compound  symmetry  method  remark  formation energy per atom [eV/atom]
Cr6AlP  Pm-3, No. 200  AM05  doubtful: it includes the strain energy of another functional's geometry  -0.27
Ru4AgGa5  P4/mmm  PBEsol  -  -0.25
MgRuIrSn  F-43m, No. 216  r²SCAN  -  -0.33
Nb2MoAl7Co  Cm, No. 8  PET-OMat-S (machine-learned potential)  -  -0.28